Calculated properties

According to HSE06@PBE, the (010) surface of Li2PdO2 (Immm) (7.6 Å film) has a conduction band minimum below the vacuum level of 2.69 eV.
According to PBEsol, a (100) slab of BaFe<sub>2</sub>PAs (I4mm) (slab thickness = 3.8 Å) (remark: doubtful) has a conduction band minimum below the vacuum level of 4.15 eV.